DFT results

- a-SiO$_2$ with OH coverage of 4.1 nm⁻², C atom (in C4H11OSi; bonded to 3 H and C) of the adsorbed product of the step O-H* + SiMe3(OEt) → O-SiMe2(OEt)* + CH4, coverage 0.69 per nm²: r2SCAN on r2SCAN+rVV10 geometries (remark: one small patch, and a learned potential made the glass; the surface is metastable, as it has a lower form; the product may have lower forms) ground-state partial charge on C from Bader analysis 0.03 e, q$_{Bader}$(C) with the core hole (hole charge included) -1.10 e, screening electrons gained by the adsorbate with the core hole (Bader count, which overstates charge transfer) 0.05